Simulation summary

Calculations on Sr7PbTi12O32 (space group No. 8) with HSE06 yield a calculated energy gap including spin-orbit interaction of 3.62 eV, a crystallographic density Dx of 4.59 g/cm3 and a ΔE vs. competing phases of 29 meV atom⁻¹.
With HSE06, we obtain for Ga27As25N2 (space group No. 1) a calculated energy gap including spin-orbit interaction of 0.72 eV, a crystallographic density Dx of 5.33 g/cm3 and a ΔE vs. competing phases of 62 meV atom⁻¹.
With HSEsol, we obtain for Ba8Bi16O47S (space group No. 8) a calculated energy gap including spin-orbit interaction of 2.41 eV, a crystallographic density Dx of 7.09 g/cm3 and a ΔE vs. competing phases of 137 meV atom⁻¹.
Calculations on Ba15SrZr4Ti12O48 (space group No. 160) with HSE06 yield a calculated energy gap including spin-orbit interaction of 4.24 eV, a crystallographic density Dx of 6.00 g/cm3 and a ΔE vs. competing phases of 2 meV atom⁻¹.
Calculations on Be16OSe8S7 (space group I-42m) with r²SCANh yield a calculated energy gap including spin-orbit interaction of 3.32 eV, a crystallographic density Dx of 3.49 g/cm3 and a ΔE vs. competing phases of 80 meV atom⁻¹.
With r²SCANh, we obtain for Al15Si8BiSe8 (space group No. 5) a calculated energy gap including spin-orbit interaction of 1.49 eV, a crystallographic density Dx of 3.22 g/cm3 and a ΔE vs. competing phases of 116 meV atom⁻¹.
Calculations on Sc16In15SbS48 (space group P1) with HSE06+D3 yield a calculated energy gap including spin-orbit interaction of 2.47 eV, a crystallographic density Dx of 3.82 g/cm3 and a ΔE vs. competing phases of 58 meV atom⁻¹.
With r²SCANh, we obtain for Mg15HgW8O40 (space group No. 8) a calculated energy gap including spin-orbit interaction of 3.34 eV, a crystallographic density Dx of 5.73 g/cm3 and a ΔE vs. competing phases of 91 meV atom⁻¹.
Calculations on Ba7SrPt8Te8O48 (space group P312) with r²SCANh yield a calculated energy gap including spin-orbit interaction of 3.48 eV, a crystallographic density Dx of 6.67 g/cm3 and a ΔE vs. competing phases of 3 meV atom⁻¹.
Calculations on Ag16Al15SbSe8S24 (space group No. 1) with r²SCANh yield a calculated energy gap including spin-orbit interaction of 2.39 eV, a crystallographic density Dx of 4.26 g/cm3 and a ΔE vs. competing phases of 28 meV atom⁻¹.
Calculations on Ga8BiAs7 (space group No. 216) with HSEsol yield a calculated energy gap including spin-orbit interaction of 0.31 eV, a crystallographic density Dx of 5.76 g/cm3 and a ΔE vs. competing phases of 34 meV atom⁻¹.
With HSEsol, we obtain for Ga16MoTe7Se32 (space group I4/m) a calculated energy gap including spin-orbit interaction of 2.56 eV, a crystallographic density Dx of 5.36 g/cm3 and a ΔE vs. competing phases of 52 meV atom⁻¹.
With HSE06, we obtain for AlSn16(BF4)7F28 (space group No. 8) a calculated energy gap including spin-orbit interaction of 5.10 eV.
With HSE06, we obtain for Mg8InSb7F40 (space group P1) a calculated energy gap including spin-orbit interaction of 5.43 eV.
With HSE06, we obtain for CaPb15Zr16O48 (space group Imm2) a calculated energy gap including spin-orbit interaction of 3.74 eV, a crystallographic density Dx of 7.74 g/cm3 and a ΔE vs. competing phases of 50 meV atom⁻¹.
With r²SCANh, we obtain for Ga8TaNb7O32 (space group No. 8) a calculated energy gap including spin-orbit interaction of 4.97 eV, a crystallographic density Dx of 5.33 g/cm3 and a ΔE vs. competing phases of 2 meV atom⁻¹.
Calculations on Cd12Zn4TeS15 (space group R3m) with r²SCANh yield a calculated energy gap including spin-orbit interaction of 2.07 eV, a crystallographic density Dx of 4.75 g/cm3 and a ΔE vs. competing phases of 25 meV atom⁻¹.
Calculations on Bi7InV24O72 (space group No. 5) with HSE06 yield a calculated energy gap including spin-orbit interaction of 3.80 eV.
With HSE06, we obtain for Ba8TiW16O51(TeO3)7 (space group No. 8) a calculated energy gap including spin-orbit interaction of 4.05 eV.
Calculations on YIn3Al8Sb12 (space group No. 1) with HSEsol yield a calculated energy gap including spin-orbit interaction of 1.43 eV, a crystallographic density Dx of 4.73 g/cm3 and a ΔE vs. competing phases of 80 meV atom⁻¹.
Calculations on Be8Cd8Sn16BiP31 (space group No. 1) with r²SCANh yield a calculated energy gap including spin-orbit interaction of 1.36 eV, a crystallographic density Dx of 4.62 g/cm3 and a ΔE vs. competing phases of 43 meV atom⁻¹.
With HSE06, we obtain for Ga8GeSi7O28 (space group P1) a calculated energy gap including spin-orbit interaction of 5.62 eV.
With r²SCANh, we obtain for Ba8TaNb15O48 (space group No. 8) a calculated energy gap including spin-orbit interaction of 3.54 eV, a crystallographic density Dx of 5.70 g/cm3 and a ΔE vs. competing phases of 24 meV atom⁻¹.
With r²SCANh, we obtain for Mg8BeZn7Si16As32 (space group No. 82) a calculated energy gap including spin-orbit interaction of 1.84 eV, a crystallographic density Dx of 4.10 g/cm3 and a ΔE vs. competing phases of 18 meV atom⁻¹.